DFT results

Formula, Case, Functional, Remark, Shortest O–H bond length [angstrom], Maximum bond distance r_max(O–H) [angstrom], r(O-Al) [angstrom], Donated H-bond length (H···O) [angstrom], Donated H-bond length (H···Cl) [angstrom]
"AlN(0001), with OH on three in four of the top Al atoms and H2O on the rest", "surface O atom (bonded to 2 H and Al; donating an H bond to Cl, donating an H bond to O; level with the adsorbate-free surface's top heavy atom) beside intact adsorbed BCl3, coverage 1.00 per nm²", r2SCAN+rVV10, "the slab has an unscreened polarization field; the surface is metastable, as it has a lower form; a bond of the surface opens", 0.99, 1.03, 1.81, 1.53, 2.00